Ni3Si (space group Pm-3m), averaged over orientations, single crystal with fully diffuse surfaces by r²SCAN + a Boltzmann size-effect model (remark: not checked against measurements; its bulk resistivity comes from a calculation that missed its lab check) -> thin-film resistivity at 295 K and 5 nm thickness 61.8 micro-ohm cm, thin-film resistivity at 295 K and 10 nm thickness 48.8 micro-ohm cm, thin-film resistivity at 295 K and 20 nm thickness 41.9 micro-ohm cm, thin-film resistivity at 295 K and 50 nm thickness 37.8 micro-ohm cm